Simulation summary

Within r2SCAN, monoclinic Ag3Br3Cl2 [Cm] is found to have a density of states within about 0.4 eV of the Fermi level of 0.425 states/eV per atom and an energy of mixing from Ag3Cl5 and Ag3Br5 in the C2/m structure of 2.826 meV/atom.

The Mn_i (q = 0) defect in monoclinic Na2MnSiO4 [Pc] (supercell of 32 atoms) was studied in PBEsol, where its computed gap between filled and empty levels equals 0.000 eV.

Within r2SCAN, monoclinic KRb5Au2Br4 [C2/m] (remark: doubtful) is found to have a hole mass (harmonic mean over directions) of 2.612 m_e.

Within PBEsol, the Mn_Si defect in MgSiO3 post-perovskite (1-in-6 replacement) is found to have a net spin moment of the cell of 3 μB and a largest spin moment on one atom of 2.644 μB.

monoclinic ScGaIn2N4 [Pm] was studied in PBEsol, where its highest zone-centre vibration of the computed cell equals 625.6 cm⁻¹.

The (001) surface plane of cubic Ti3Ga2N [P4132] (film thickness 6.8 Å) was studied in r2SCAN+rVV10, where its computed band gap equals 0.0 eV.

The Zn_Al defect (site 6 of 10) in trigonal Ag3Al5 [P3m1] (with 10% zinc) was studied in LDA, where its density of states within about 0.4 eV of the Fermi level equals 0.352 states/eV per atom.

tetragonal Nb3Au2 [I4/mmm] was studied in TM, where its density of states within about 0.4 eV of the Fermi level equals 0.660 states/eV per atom.

The Au_Al defect in rhombohedral BiAlO3 [R3c] (1-in-8 replacement) was studied in r2SCAN+D3(BJ), where its net spin moment of the cell equals 2 μB and its largest spin moment on one atom equals 0.919 μB.

The (110) surface plane of tetragonal NiAu4Ag [P4/mmm] (film thickness 8.1 Å) was studied in r2SCAN, where its mean distance to the nearest neighbour equals 2.724 Å, its distance between the film's outermost nuclei equals 6.244 Å and its shortest distance between two atoms equals 2.556 Å.

The (010) surface of ScRh6Ga5 [Cmmm] (6.4 Å film) was studied in r2SCAN, where its mean distance to the nearest neighbour equals 2.589 Å, its distance between the film's outermost nuclei equals 4.518 Å and its shortest distance between two atoms equals 2.551 Å.

Within r2SCAN-L, the V_Y (q = 0) defect in scheelite LiYF4 (supercell of 24 atoms) is found to have a net spin moment of the cell of 3 μB and a largest spin moment on one atom of 0.459 μB.

Rh7In3 [C2/m] was studied in PET-OMat-S (machine-learned potential) (remark: without LO-TO splitting), where its top optical phonon equals 216 cm-1.

Within HSE06, the (110) surface plane of cubic LiCu2Si [Fm-3m] (film thickness 4.0 Å) is found to have a work function of 3.5 eV.

tetragonal MgLa2Ni4Ge3 [P-4m2] was studied in HSEsol, where its density of states within about 0.4 eV of the Fermi level equals 0.490 states/eV per atom.

The Zn_Ga defect (next to 1 Ga and 3 Te) in a sheet of Ga2TeS (1-in-18 replacement) was studied in MS-PBEl, where its computed widest gap near the Fermi level equals 1.078 eV and its computed gap between filled and empty levels equals 0.000 eV.

A sheet of V2S [P4/nmm] (1 layer) was studied in LDA, where its cleavage energy equals 0.6 J/m2.

Within r2SCAN+rVV10, tetragonal LaScPt2Zn [I-4m2] is found to have a density of states within about 0.2 eV of the Fermi level of 0.672 states/eV per atom.

orthorhombic Ta4PdIr11 [Ama2] (far configuration) was studied in r2SCAN+SOC, where its density of states within about 0.4 eV of the Fermi level equals 0.378 states/eV per atom.

The Na_Cd defect in tetragonal Cu2CdGeTe4 [I-42m] (1-in-4 replacement) was studied in LDA, where its computed gap between filled and empty levels equals 0.000 eV.

GaAl2Sb3 [Cc] was studied in PET-OMat-S (machine-learned potential), where its energy of formation equals -0.1 eV/atom.

The Ga_Au defect (site 2 of 3) in orthorhombic Au5Cu6Zn [Immm] (1-in-15 replacement) was studied in HSE06, where its density of states within about 0.4 eV of the Fermi level equals 0.236 states/eV per atom.

The (100) surface plane of tetragonal Co2NiAl [I-4m2] (film thickness 3.6 Å) was studied in MACE-MPA-0 (machine-learned potential), where its surface energy equals 2.2 J/m2.

monoclinic CsKI2O6 [Pm] was studied in HSE06, where its computed band gap equals 3.9 eV.